DFT results

Within r2SCAN, Al2O3 in R-3c (corundum-type structure, in compression along [0001], other stresses relaxed) (remark: past the first instability in r2SCAN) is found to have a d(Al–O) of the most stretched bond at compressive strain ε$_{c}$ = 24% of 1.851 Å, a d(Al–O) of the most stretched bond at compressive strain ε$_{c}$ = 26% of 1.857 Å, a d(Al–O) of the most stretched bond at compressive strain ε$_{c}$ = 28% of 1.864 Å and a d(Al–O) of the most stretched bond at compressive strain ε$_{c}$ = 30% of 1.871 Å.